Computed values

WHfK2O6 (Fm-3m); LAK (remark: doubtful); direction-averaged hole mass mh (harmonic mean): 1.580 m_e
Ga7P4As3 (R3m); EV93; direction-averaged hole mass mh (harmonic mean): 0.207 m_e
In2GeCl2Br2 (Immm); DFT (LDA) (remark: doubtful); direction-averaged hole mass mh (harmonic mean): 0.687 m_e
In2Al4P3Sb3 (P3m1); rMGGAC; direction-averaged hole mass mh (harmonic mean): 0.327 m_e
CdAu2SiSe2Te2 (Fmm2); MGGAC (remark: doubtful); direction-averaged hole mass mh (harmonic mean): 0.206 m_e
ordered K2S0.5Se0.5 (R-3m); DFT-PBEsol (remark: doubtful); direction-averaged hole mass mh (harmonic mean): 2.962 m_e
MgCa4Te5 (Immm); DFT (r2SCAN); direction-averaged hole mass mh (harmonic mean): 0.355 m_e; maximum zone-centre phonon frequency ω_max of the modelled cell: 214.3 cm^-1
ordered Mg0.25Zn0.75Se (Pmm2); DFT-PBEsol; direction-averaged hole mass mh (harmonic mean): 0.277 m_e; G_VRH: 23.89 GPa; E_VRH: 63.27 GPa; ν_VRH: 0.324; longitudinal wave speed cL in a polycrystal: 4.380 km s⁻¹
Zr3Mg2SrN6 (C2/m); DFT-PBEsol; direction-averaged hole mass mh (harmonic mean): 0.435 m_e; G_VRH: 112.5 GPa; E_VRH: 277.5 GPa; maximum zone-centre phonon frequency ω_max of the modelled cell: 631.6 cm^-1; formation energy referenced to the R-3m phases of SrZrN2 and MgZrN2: 84.06 meV atom⁻¹; ν_VRH: 0.234
AlHg2KS4 (I222); EV93; direction-averaged hole mass mh (harmonic mean): 1.658 m_e
AlGaBSb3 (Imm2); MN15-L (remark: doubtful: the gap is so narrow that the bands may be inverted); direction-averaged hole mass mh (harmonic mean): 0.157 m_e
OsSrNa2O6 (Fm-3m); DFT-PBEsol (remark: doubtful); direction-averaged hole mass mh (harmonic mean): 2.845 m_e
ordered Cd0.25Hg0.5Zn0.25Te (Pm); DFT (r2SCAN); direction-averaged hole mass mh (harmonic mean): 0.107 m_e; maximum zone-centre phonon frequency ω_max of the modelled cell: 168.3 cm^-1; formation energy referenced to the Pm phases of Cd3ZnTe4 and Hg3ZnTe4: 1.549 meV atom⁻¹
SnIrZrLi (F-43m); TM; direction-averaged hole mass mh (harmonic mean): 0.666 m_e
ordered MgHf0.5Ti0.5N2 (P2/m); N12; direction-averaged hole mass mh (harmonic mean): 0.442 m_e; G_VRH: 152.4 GPa; E_VRH: 367.0 GPa; ν_VRH: 0.204; longitudinal wave speed cL in a polycrystal: 7.787 km s⁻¹; vt (polycrystal): 4.749 km s⁻¹
magnesium tungsten oxide (Cmcm); DFT (r2SCAN); direction-averaged hole mass mh (harmonic mean): 1.416 m_e; G_VRH: 44.99 GPa; E_VRH: 109.9 GPa; ν_VRH: 0.222; longitudinal wave speed cL in a polycrystal: 4.693 km s⁻¹
TaCa2CsO5 (Immm); r2SCAN+D3(BJ)-ATM (remark: doubtful); direction-averaged hole mass mh (harmonic mean): 1.826 m_e
calcium indium sulfide (Cccm); DFT (r2SCAN) (remark: doubtful); direction-averaged hole mass mh (harmonic mean): 0.749 m_e
ordered Al0.5Ga1.5Se3 (P1); rSCAN (remark: doubtful); direction-averaged hole mass mh (harmonic mean): 0.618 m_e
CdCu2SiSe2Te2 (C2); DFT (r2SCAN); direction-averaged hole mass mh (harmonic mean): 0.227 m_e
Cd2BaK2O4 (C2/m); DFT (r2SCAN) (remark: doubtful); direction-averaged hole mass mh (harmonic mean): 2.432 m_e
Ca2Ba2As2O (I4/mmm); r2SCAN-L; direction-averaged hole mass mh (harmonic mean): 0.309 m_e
Fr3TeS (P-6); DFT-PBEsol; direction-averaged hole mass mh (harmonic mean): 1.111 m_e; G_VRH: 6.13 GPa; E_VRH: 16.02 GPa; stiffness matrix element C11: 21.09 GPa; stiffness matrix element C12: 10.53 GPa; stiffness matrix element C13: 10.49 GPa
Ga2Al2GeO8 (C2/m); r2SCAN+D3(BJ)-ATM; direction-averaged hole mass mh (harmonic mean): 3.683 m_e
In3GaAl2Sb6 (Pmm2); DFT (r2SCAN); direction-averaged hole mass mh (harmonic mean): 0.092 m_e; G_VRH: 27.23 GPa; E_VRH: 68.88 GPa; ν_VRH: 0.265; Vickers hardness predicted by an empirical model: 4.111 GPa
ordered Mg0.5HgZn0.5BeS3 (Cm); DFT (r2SCAN); direction-averaged hole mass mh (harmonic mean): 0.606 m_e; maximum zone-centre phonon frequency ω_max of the modelled cell: 567.7 cm^-1; formation energy referenced to the Cm phases of MgHg2Zn3S6 and MgHg2Be3S6: 3.000 meV atom⁻¹
ZnNaCl3 (R-3); HISS (remark: doubtful); direction-averaged hole mass mh (harmonic mean): 1.561 m_e
TlHHfF6 (P1); DFT-PBEsol (remark: doubtful); direction-averaged hole mass mh (harmonic mean): 3.724 m_e
ordered Cs0.5Rb0.5LiS (P4mm); r2SCAN+D3(BJ)-ATM; direction-averaged hole mass mh (harmonic mean): 1.164 m_e
ordered InP0.4As0.6 (I-4m2); MGGAC; direction-averaged hole mass mh (harmonic mean): 0.189 m_e
ordered Cd0.75Mg0.25S0.75Te0.25 (P3m1); DFT (r2SCAN); direction-averaged hole mass mh (harmonic mean): 0.339 m_e
TiGeO4 (I-4m2); PBEsol+SOC; direction-averaged hole mass mh (harmonic mean): 1.830 m_e